DFT results

Within DFT-PBEsol, B2 CoFe in No. 221 ((111)-plane biaxial strain: -1%) is found to have a lowest zone-center optical phonon frequency (negative if imaginary) of 250.6 cm-1.
NiSi2 in Fm-3m was studied in optB88-vdW, where its lowest zone-center optical phonon frequency (negative if imaginary) equals 284.2 cm-1.
Within DFT-HSE06, cubic intermetallic TiCu$_2$Al in No. 216 (lattice fixed to that of TiCu$_2$Ga) is found to have a lowest zone-center optical phonon frequency (negative if imaginary) of 166.9 cm-1.
tetragonal ordered Mg$_{0.5}$Hg$_{0.5}$SiP$_2$ in No. 82 was studied in DFT-PBEsol, where its lowest zone-center optical phonon frequency (negative if imaginary) equals 64.43 cm-1, its average electronic part of the relative permittivity equals 11.21, its orientation-averaged phonon thermal conductivity at 300 K equals 6.325 W/m-K, its lattice thermal conductivity perpendicular to the c axis at 300 K equals 6.613 W/m-K, its lattice thermal conductivity in the c direction at 300 K equals 5.747 W/m-K and its mean phonon thermal conductivity κ$_{ph}$ at 300 K, excluding phonon-isotope scattering equals 6.393 W/m-K.
Within DFT-PBEsol, trigonal Cs$_2$ZrCl$_6$ (cesium zirconium chloride) in No. 164 (+1.5% [1$\bar{1}$00] uniaxial strain, lateral dimensions fixed) is found to have a lowest zone-center optical phonon frequency (negative if imaginary) of 39.43 cm-1.
Within DFT-PBEsol, hexagonal scandium zinc indium silicide Sc$_3$ZnIn$_3$Si$_2$ in No. 189 is found to have a lowest zone-center optical phonon frequency (negative if imaginary) of 88.59 cm-1, a phonon-limited in-plane resistivity ρ$_{ab}$ at 300 K of 51.50 μΩ cm, a phonon-limited electrical resistivity ρ$_c$ at 300 K of 63.30 μΩ cm, an electron-phonon interaction constant lambda of 0.527 and an electronic mean free path at T = 300 K of 3.659 nm.
tetragonal Cs$_2$MoOF$_5$ in No. 107 (ε$_{biax}$ = -3.6% in the (001) plane, all other strains zero) was studied in DFT-HSE06, where its lowest zone-center optical phonon frequency (negative if imaginary) equals 52.09 cm-1.
Within DFT-HSE06, cubic intermetallic Mn$_2$CoGa in No. 216 ((001)-plane biaxial strain: +2.4%) is found to have a lowest zone-center optical phonon frequency (negative if imaginary) of 145.4 cm-1.
rhombohedral intermetallic Nb$_2$V$_3$Al in No. 166 was studied in PET-OMAD-S (machine-learned potential), where its lowest zone-center optical phonon frequency (negative if imaginary) equals 123.8 cm-1.
Within DFT-PBEsol, rhombohedral cadmium platinum silicide Cd$_2$Pt$_3$Si in No. 166 is found to have a lowest zone-center optical phonon frequency (negative if imaginary) of -57.14 cm-1.
hexagonal niobium ruthenium nitride Nb$_2$RuN in No. 187 was studied in PET-OMat-S (machine-learned potential), where its lowest zone-center optical phonon frequency (negative if imaginary) equals 80.12 cm-1.
Within DFT-r2SCAN, TaGe2 in P6222 (+2.25% shear strain between [0001] and [1-100]) is found to have a lowest zone-center optical phonon frequency (negative if imaginary) of 73.72 cm-1.
Within PET-MAD-S 1.6 (machine-learned potential), V2BC in Amm2 (on the lattice of Ti2BC) is found to have a lowest zone-center optical phonon frequency (negative if imaginary) of 189.5 cm-1.
Within DFT-r2SCAN, tetragonal intermetallic CaIrSn in No. 129 is found to have a lowest zone-center optical phonon frequency (negative if imaginary) of 86.32 cm-1.
Within SevenNet-l3i5 (machine-learned potential), tetragonal intermetallic Nb$_3$Ru$_4$Cu in No. 139 ((001)-plane biaxial strain: -2.4%) is found to have a lowest zone-center optical phonon frequency (negative if imaginary) of 45.74 cm-1.
Ruddlesden-Popper barium orthostannate ((001)-plane biaxial strain: +1.6%) was studied in DFT-PBEsol, where its lowest zone-center optical phonon frequency (negative if imaginary) equals 81.12 cm-1, its average electronic part of the relative permittivity equals 4.410, its direction-averaged n(0) equals 2.100 and its optical anisotropy Δn (n$_e$ − n$_o$) equals 0.039.
monoclinic lutetium indium tin oxide Lu$_2$InSn$_3$O$_6$ in No. 12 ((010)-plane biaxial strain: -1%) was studied in DFT-PBEsol, where its lowest zone-center optical phonon frequency (negative if imaginary) equals 43.46 cm-1.
trigonal yttrium hafnium nitride YHf$_2$N$_3$ in No. 164 (-2% strain applied along the [0001] axis) was studied in DFT-r2SCAN, where its lowest zone-center optical phonon frequency (negative if imaginary) equals 104.1 cm-1.
Within DFT-r2SCAN, monoclinic barium bismuthate in No. 12 is found to have a lowest zone-center optical phonon frequency (negative if imaginary) of 52.12 cm-1.
trigonal intermetallic Ru$_3$Al$_2$Sn in No. 164 was studied in DFT-HSE06, where its lowest zone-center optical phonon frequency (negative if imaginary) equals 159.2 cm-1.
tetragonal magnesium indium tin arsenide MgIn$_2$SnAs$_4$ in No. 121 (at p = 2 GPa) was studied in DFT-r2SCAN, where its lowest zone-center optical phonon frequency (negative if imaginary) equals 56.38 cm-1.
orthorhombic intermetallic CoPtCu in No. 44 was studied in EAM (force field), where its lowest zone-center optical phonon frequency (negative if imaginary) equals 113.6 cm-1.
Within DFT-PBEsol, trigonal Eu$_2$O$_2$Se in No. 164 (-3% strain applied along the [11$\bar{2}$0] axis) is found to have a lowest zone-center optical phonon frequency (negative if imaginary) of 96.88 cm-1.
Within DFT-r2SCAN, rhombohedral ordered AlP$_{0.6}$As$_{0.4}$ in No. 160 is found to have a lowest zone-center optical phonon frequency (negative if imaginary) of 64.20 cm-1.
Within EAM (force field), orthorhombic intermetallic Au$_3$Ag in No. 25 (at p = 4.5 GPa) is found to have a lowest zone-center optical phonon frequency (negative if imaginary) of 56.76 cm-1.
cadmium dolomite (Cd$_{0.5}$Mg$_{0.5}$CO$_3$) was studied in r2SCAN+D4, where its lowest zone-center optical phonon frequency (negative if imaginary) equals 135.4 cm-1, its average electronic part of the relative permittivity equals 2.933, its direction-averaged n(0) equals 1.713 and its optical anisotropy Δn (n$_e$ − n$_o$) equals -0.205.
WSe3 in Pm-3m (+2.4% biaxial strain in the (001) plane) was studied in vdW-DF-cx (remark: doubtful), where its lowest zone-center optical phonon frequency (negative if imaginary) equals -89.09 cm-1.
monoclinic GeSiCSn in No. 9 was studied in DFT-r2SCAN, where its lowest zone-center optical phonon frequency (negative if imaginary) equals 102.4 cm-1.
Within AM05, ZrRuFePb in F-43m is found to have a lowest zone-center optical phonon frequency (negative if imaginary) of 165.5 cm-1.
Within r2SCAN+D3(BJ), BeHF in I212121 is found to have a lowest zone-center optical phonon frequency (negative if imaginary) of 140.0 cm-1, an average electronic part of the relative permittivity of 2.123 and a direction-averaged n(0) of 1.457.
A15 V3Si in Pm-3n (-3% uniaxial strain along [110]) was studied in DFT-PBEsol, where its lowest zone-center optical phonon frequency (negative if imaginary) equals 152.5 cm-1.
Within DFT-PBEsol, orthorhombic AlInSbBi in No. 25 is found to have a lowest zone-center optical phonon frequency (negative if imaginary) of 34.77 cm-1.